Computed values

Calculations on orthorhombic W4ReMo3Sn4 in Amm2 (+1.5% biaxial strain parallel to (100)) with r²SCAN yield a longest distance from Re to its first shell of neighbours of 3.191 Å and a strain normal to the (100) plane of -0.947 %.